When the initial uptake of bis(ethylcyclopentadienyl)ruthenium after the inhibitor bis(dimethylamino)dimethylsilane (100 Pa; a layer with a one-molecule gap in each cell wherever it stays, which leaves SiOCH with none) on TiN(111), with a full layer of O in the places of the next N, and H on one O in three versus methylated amorphous SiO2 (a model of SiOCH), with 2.8 Si-CH3 and 1.4 OH per nm² (precursor at 10 Pa) is calculated with transition-state theory on optB88-vdW//r2SCAN+rVV10 (no better than guessing on published processes) (remark: r2SCAN+rVV10 missed its lab check on sticking probabilities; first steps on ideal surfaces, not a film's selectivity; one patch of a glass that a learned potential made; the slab may have a lower form; this approach missed its lab check on selectivity; uptake on SiOCH may be too high; uptake on oxidised TiN is rough), the log10 of the uptake rate on oxidised TiN over that on SiOCH at 250 °C is 3.9 and the log10 of the uptake rate on oxidised TiN over that on SiOCH at 350 °C is 2.5.